Calculated properties

We ran r2SCAN+rVV10 on MnRh3Sb4 (P2/m) and found that its net spin moment is 0.00 μB per atom.
We ran r2SCANh on LiAgBeSiS4 (Pc) and found that its formation energy is -0.97 eV per atom.
When lithium iron osmium oxide (Li2Fe2Os2O9) (P-3c1) is calculated with HSE, the theoretical minimum vertical gap between the valence and conduction bands is 2.39 eV.
We ran r2SCAN+rVV10 on Cu2Ge2Te3 (C2221) and found that its formation energy is -0.05 eV per atom.
When barium zinc oxide (BaZn5O) (Cmcm) (NM calculation) is calculated with r²SCAN, the cell volume per atom is 16.9 Å3/atom.
We ran r²SCAN on copper platinum scandium oxide (CuPt2ScO6) (P2) and found that its maximum atomic magnetic moment μ_max is 0.65 μB, its magnetization is 0.00 T and its FM stabilisation energy against the most favourable competing order is -2 meV per magnetic atom.
We ran r2SCAN+rVV10 on SbI2Cl (P-1) and found that its formation energy is -0.58 eV per atom.
We ran HSE on CaBe4CN2 (P4/mmm) and found that its theoretical band gap Eg is 2.21 eV.
We ran r2SCAN+U on yttrium nickel cobalt oxide (YNiCoO4) (I-4m2) and found that its formation energy is -1.98 eV per atom.
We ran r2SCAN+U on Fe11O16 (R-3m) and found that its formation energy is -1.60 eV per atom.
When Cu16Fe6O17 (C2) is calculated with HSE, the maximum atomic magnetic moment μ_max is 3.67 μB, the magnetization is 0.00 T and the FM stabilisation energy against the most favourable competing order is -306 meV per magnetic atom.
We ran a test of r2SCAN's magnetic order (no splitting calculated) on SrMn2GaAsO3 (I4mm) (remark: not an altermagnet) and found that its mean AM spin splitting at the HSE06 level is 0.000 eV.
When the (312) surface of vanadium cobalt ruthenium silicide (VCoRuSi) (P4/nmm) is calculated with r²SCAN, the surface energy γ is 2.52 J/m2.
We ran r²SCAN on Zn2GeO3 (Pna21) and found that its volumetric mass density is 5.13 g/cm³, its energy above the convex hull of competing phases is 53 meV per atom and its E_coh per atom is 4.07 eV per atom.
We ran HSE on cesium strontium iodide (CsSrI3) (Pnma) and found that its theoretical band gap Eg is 4.77 eV.
We ran r2SCAN+rVV10 on chromium iridium oxide (CrIr2O7) (Immm) and found that its cell volume per atom is 11.2 Å3/atom.